DFT results

When C₄Hf₆NZr₂ (space group C2/m, no. 12) is calculated with PBEsol, the energy of mixing from Hf8C4N and Zr8C4N in the R-3m structure is -0.804 meV/atom.